DFT results

compound; system; method; shortest B–Hf distance among the neighbors of B and of its initial site [Å]; B–Hf stretching force constant for the nearest Hf among the neighbors of B and of its initial site [eV/Å²]; interatomic distance between B and the 4th nearest of the oxygen atoms neighboring it or its starting position [Å]; stretching constant k(B–O) for the 4th nearest O among atoms neighboring B or its starting site [eV/Å²]; interatomic distance between B and the 5th nearest of the oxygen atoms neighboring it or its starting position [Å]; stretching constant k(B–O) for the 5th nearest O among atoms neighboring B or its starting site [eV/Å²]
baddeleyite-type HfO2; point defect B_Hf, -1 charge state, B relaxes to an interstitial-like position next to the vacated site; HSE06; 2.53; 8.0; 3.11; -1.0; 3.23; -0.9